First-principles data

crystal, case, method, remark, minimum bond distance r_min(Al–N) [Å], Al-N bond length (max) [Å], d(Al–O_ads) [Å]
clean (10-10)-oriented AlN surface, "surface Al atom (bonded to 3 N, and to O of the adsorbate; level with the adsorbate-free surface's top heavy atom) beside reacted AlMe2(OiPr) (split into C4H10AlO (on Al and N) and CH3 (on Al)), adsorbate coverage of 0.59 per nm²", r2SCAN+rVV10, other products may be lower, 1.80, 1.90, 1.89